Computed values

compound  symmetry  system  method  remark  result
amorphous In-Zn-O with In:Zn = 5:1  -  O atom (of a hydroxyl; neighbours In at 2.19 Å (which has 5 O), In at 2.24 Å (6 O), In at 2.32 Å (3 O); H at 1.008 Å; 1.01 Å from the defect) at interstitial H (charge -1; as a hydroxyl; nearest metals In at 2.4 Å, In at 2.6 Å, In at 2.6 Å, In at 2.9 Å and In at 3.0 Å)  r2SCAN  such values missed their lab check; a learned potential made the glass; it may ionize in a larger cell; metals trap two of the electrons, and in HSE06 such forms are almost never as stable as charge +1; includes a lasting rearrangement of the glass  quadrupole coupling C_Q of ¹⁷O 4.69 MHz; field-gradient asymmetry η 0.74
polar orthorhombic (Pca21) ZrO2 with Ca on 3.12% of the cation sites and compensating vacancies on 1.56% of the O sites  -  all stresses relaxed to zero, one SQS model Zr31CaO63, homogeneous (not domain-wall) switching with polar and spacer layers swapped  r²SCAN+rVV10  -  volume per cation site (at the transition state) 34.15 Å³; calculated band gap (at the transition state) 4.16 eV
(CH3)3CNH2 adsorbed on Rh(111) precovered with 7.9 NH per nm²  -  1.01 nm² cell  rev-vdW-DF2  -  longest C-C bond length within the adsorbate 1.54 Å; C-N bond length within the adsorbate 1.48 Å
clean Mo(110)  -  reaction MoOCl4 → MoOCl3* + Cl* at a full inhibitor layer of pyridine (bound by pyridine → C5H4N* + ½ H2; 4.6 per nm²), less one molecule per cell,, 1.54 nm² of surface per supercell  rev-vdW-DF2//r²SCAN+rVV10  not checked against measurements; the inhibitors move aside, over an unknown barrier  reaction energy (from the separated reactants to the adsorbed products) -3.25 eV
coherent, periodic (111) multilayer of perovskite-phase SrTiO3 and SrZrO3  -  1 + 1 cation planes per period, cell relaxed to zero stress, P21/c  PBEsol  not checked against measurements  lowest zone-center optical phonon (40-atom cell, no LO-TO splitting) 70 cm-1; highest zone-center optical phonon (40-atom cell, no LO-TO splitting) 799 cm-1
freestanding Hf0.5Zr0.5O2 membrane with (100) faces and 6 cation layers, derived from the centrosymmetric Pbcn polymorph  -  cations ordered in alternating Hf and Zr planes, 1 H2O added to each face of the 30 Å² surface cell, Miller indices for a 4.9 × 5.7 × 5.2 Å cell  r²SCAN+rVV10  not checked against measurements; sensitive to the arrangement of H  magnitude of the difference between its faces' vacuum levels 0.02 eV; change in ionisation energy from the bare film (from the bulk band edge, mean of both faces) -0.76 eV
α-PbO2-type TiO2 co-doped with 1 V on Ti sites and 1 N on O sites in 8 formula units  -  lowest in energy of the arrangements tried, cell shape and volume relaxed  HSE06 on r²SCAN+rVV10 geometries  the same calculation in r2SCAN+rVV10 missed its lab check; these methods wrongly put other TiO2 phases below rutile; the α-PbO2-type cell's phonons weren't tested  energy relative to the rutile phase 9.7 meV per formula unit
breakdown of CH3C(C)CH already adsorbed on ruthenium (10-11) into CH3CC* and CH*  -  -  optB88-vdW//rev-vdW-DF2  not checked against measurements  reaction energy (each species adsorbed separately) -0.68 eV
InP  -  Nb incorporated on the In sublattice, in the q = +2 charge state  r2SCAN  -  distance from Nb to P (the 4 nearest P) 2.41 Å; stretching force constant between Nb and P (the 4 nearest P) 8.8 eV/Å²
sapphire (Al2O3)  -  N–H defect pair (N_O–H_i), charge +1, spin 1/2, about C1 symmetry, nucleus: Al with 5 O at 1.78 to 1.99 Å and 1 N at 2.22 Å, 2.22 Å from the atom with the most spin  DD-PBE0 on HSE06 geometries  -  quadrupole coupling eQVzz/h of ²⁷Al 4.30 MHz; net spin on the atom (in its Voronoi cell) 0.009 electrons
amorphous InGaZnO4 of low density (4.75 g/cm³)  -  O atom (neighbours Ga at 1.86 Å (which has 3 O), Zn at 2.01 Å (4 O), In at 2.22 Å (5 O); 3.04 Å from the defect) at an O vacancy (charge +1; the missing O was bonded to 2 In and 1 Ga; nearest metals Ga at 1.8 Å, In at 2.3 Å, In at 2.6 Å, Zn at 2.7 Å and Ga at 3.1 Å)  LAK on r²SCAN geometries  not checked against measurements; a learned potential made the glass; this form is never the stable one in HSE06  isotropic ¹⁷O hyperfine coupling -42.4 MHz; principal ¹⁷O hyperfine value (smallest in size) -30.6 MHz; principal ¹⁷O hyperfine value (middle in size) -31.0 MHz; principal ¹⁷O hyperfine value (largest in size) -65.6 MHz
surface dissociation step CH3N* + * → CH2N* + H* on Ni/Si-terminated NiSi(111)  -  -  harmonic transition-state theory on r²SCAN+rVV10//rev-vdW-DF2  the same calculation in rev-vdW-DF2 missed its lab check on barriers  log10 of the forward rate constant in s⁻¹ (200 °C) 2.9; log10 of the forward rate constant in s⁻¹ (300 °C) 4.6; log10 of the forward rate constant in s⁻¹ (400 °C) 5.7; log10 of the backward rate constant in s⁻¹ (300 °C, per site at unit coverages) 1.7
silicon nitride Si-N scission by HF2⁻ with NH4⁺ (aqueous, cluster model SiF3-NHSiH3)  -  3 more waters included explicitly, 1 mol dm⁻³ etchant with its components already associated, proceeds associatively  r²SCAN-D4/SMD//B3LYP-D4  this method missed its lab check; the vibrations don't confirm a saddle  Gibbs energy of the first transition state relative to the separated reactants (Si-F forms, 25 °C) 27.4 kJ/mol
nitrogen incorporated in place of oxygen in an amorphous oxide of In, Ga and Zn in the atomic ratio 1:1:4  -  site: O, original first shell: 3 Zn at 1.87/1.92/1.93 Å + 1 In at 2.24 Å  r2SCAN  a learned potential made the glass; not checked against measurements, and a related check on crystals missed; a single hole may be bound too weakly; one site in one model; in a larger cell the conduction band may take its electrons  effective correlation energy U 0.33 eV
TiN(111) capped by 1 ML O in the next-layer N positions, with one in three O bearing H  -  butanal adsorbed, 0.93 nm² of surface per supercell  RPBE//r²SCAN+rVV10  not checked against measurements  molecular adsorption energy (negative if bound) 0.11 eV
gaseous GaMe2(nBu)⁺  -  doublet, cation of: butyldimethylgallium  ωB97X-D3(BJ)  -  Hirshfeld charge on the Ga atom 0.61 e; Hirshfeld charge on each methyl ligand -0.01 e; Hirshfeld charge on the butyl ligand 0.43 e; Hirshfeld spin population on the Ga atom 0.15; Hirshfeld spin population on each methyl ligand 0.06; Hirshfeld spin population on the butyl ligand 0.74
F-atom loss on electron ionization of gaseous AsF4 (products: AsF3⁺ + F + 2 e⁻)  -  -  CCSD(T)//ωB97X-D3(BJ)  not checked against measurements  thermochemical threshold energy at 0 K 13.73 eV
Ir  Fm-3m  C-H pair (interstitial C and interstitial H), 108-site supercell, 4.70 Å apart, sharing no host neighbours, C beside 6 Ir, H beside 6 Ir  PBEsol on rescaled r²SCAN geometries  not checked against measurements  binding energy (positive if they attract) -0.018 eV
(2×1) Si(100) with Cl on every dimer atom, one each  -  etch step H(g) → H (on its neighbour Si), with the surface's Si-Si parted (the first reaction of H• near the Si-Si back bond of (*Si)2(*SiCl)SiCl), periodic surface cell, 1.18 nm² in area  r²SCAN+rVV10  this method missed its lab check on barriers; a lower path may exist; another bond may react more easily; semilocal DFT tends to lower or remove radicals' barriers; the saddle may be that of another motion  activation barrier (from the adsorbed state) 0.02 eV; transition-state energy (relative to the separated reactants) -0.05 eV; reverse barrier 0.96 eV; overall barrier (largest rise from any state to a later one) 0.02 eV
Ge–Sn bond oxidation in Ge(OH)3-SnH3 (GeSn cluster model) by aqueous H2O2  -  microsolvated by 3 additional H2O, c(etchant) = 1 mol/L, oxidation in multiple steps  r²SCAN-D4/SMD//B3LYP-D4  this method missed its lab check  Gibbs energy of the reactant complex relative to the separated reactants (25 °C) 15.4 kJ/mol; Gibbs energy of the first transition state relative to the separated reactants (Ge-O forms and 3 H transfers, 25 °C) 68.1 kJ/mol; Gibbs energy of the intermediate relative to the separated reactants (adduct, 25 °C) 39.4 kJ/mol; Gibbs energy of the second transition state relative to the separated reactants (Sn-O forms, Ge-Sn breaks, O-O breaks and 2 H transfers, 25 °C) 63.6 kJ/mol; Gibbs energy of the product complex relative to the separated reactants (25 °C) -343.0 kJ/mol
gas-phase reaction Bi(NiPr2)3 → Bi(NHiPr)(NiPr2)2 + propene  -  -  transition-state theory on r²SCAN-D4//PBE0-D3(BJ)  not checked against measurements  log10 of the high-pressure rate constant in s⁻¹ (200 °C) -11.3; log10 of the high-pressure rate constant in s⁻¹ (300 °C) -7.0; log10 of the high-pressure rate constant in s⁻¹ (400 °C) -3.9
the reaction CH3C(NH)NH2* → CH3C(N)NH2* + H* on Al/Co-terminated CoAl(110)  -  -  harmonic transition-state theory on RPBE//rev-vdW-DF2  -  log10 of the forward rate constant in s⁻¹ (200 °C) 8.9; log10 of the forward rate constant in s⁻¹ (300 °C) 9.7; log10 of the forward rate constant in s⁻¹ (400 °C) 10.2; log10 of the backward rate constant in s⁻¹ (300 °C, per site at unit coverages) 0.9; log10 of the reaction probability per collision from the gas (300 °C) -5.4
polar orthorhombic (Pca21) HfO2 with V on 6.25% of the cation sites and N on 3.12% of the anion sites  -  relaxed lattice parameters and positions (zero stress), one Hf30V2O62N2 SQS, no configurational averaging  PBEsol  -  mean static permittivity (at fixed strain) 24.9; static permittivity along the long axis a (at fixed strain) 22.0; static permittivity along b (at fixed strain) 26.6; static permittivity along the polar axis c (at fixed strain) 26.1
orthorhombic PtSi  No. 62  freestanding [100]-oriented nanowire, 0.74 nm in diameter,, periodic Pt8Si8 cell of 16 atoms, current parallel to the wire, at 300 K  r2SCAN  not checked against measurements; partly reconstructed from the ideal cut  ballistic conductance (Fermi level shifted by -0.2 eV) 2.47 G₀; ballistic conductance (Fermi level shifted by -0.1 eV) 1.57 G₀; ballistic conductance (Fermi level shifted by +0.1 eV) 2.06 G₀; ballistic conductance (Fermi level shifted by +0.2 eV) 2.65 G₀